## interstitial O2 in a-InGaZnO with In:Ga:Zn = 2:1:2, mean over sites next to voids
r2SCAN meta-GGA results
remark: a learned potential made the glass; not checked against measurements, and a related check on crystals missed
effective U parameter (correlation energy): 0.15 eV

## rhombohedral perovskite LAO, iron at the aluminum position, lowest-energy structure taken separately for each charge
HSE06 hybrid DFT results
remark: rough, as the host's stress is far from linear; the spin is unsure; not checked against measurements
d(ET − EV)/dp, +1/0 level: 42 meV/GPa
pressure coefficient of the depth of the (+1/0) charge transition level below the conduction band edge: -51 meV/GPa